DFT results

When Sc<sub>3</sub>GeN (Cmcm, #63) is calculated with r2SCAN, the electrical resistivity at 300 K is 44.0 micro-ohm cm.
We ran r²SCAN+rVV10 on ordered CdSe<sub>0.8</sub>S<sub>0.2</sub> (P3m1, #156) and found that its highest lattice vibrational frequency is 290 cm⁻¹, its phonon band center is 133 cm⁻¹, its θ<sub>D</sub> (from mean phonon frequency) is 255 K, its largest phonon band gap is 33 cm⁻¹, its zero-point energy is 24.7 meV per atom and its specific heat at constant volume at 298 K is 0.262 kJ/(kg K).